Computed values

Formula  Space group  Functional  Result
cubic LiPt₂Cd  Fm-3m, No. 225  DFT (r2SCAN)  lowest optical vibration at Γ 102 cm⁻¹; highest vibration at Γ, without the longitudinal shift 354 cm⁻¹
wurtz-stannite Ag₂CdGeS₄  -  r2SCAN+rVV10  lowest optical vibration at Γ 27 cm⁻¹; highest vibration at Γ, with the longitudinal shift 408 cm⁻¹
tetragonal PbBrCl  P4/nmm, No. 129  r2SCAN+rVV10  lowest optical vibration at Γ 27 cm⁻¹; highest vibration at Γ, with the longitudinal shift 198 cm⁻¹; least principal static permittivity 30.29
tetragonal Tl₂PdCl₄  P4/mmm, No. 123  r2SCAN+rVV10  lowest optical vibration at Γ 39 cm⁻¹; highest vibration at Γ, with the longitudinal shift 326 cm⁻¹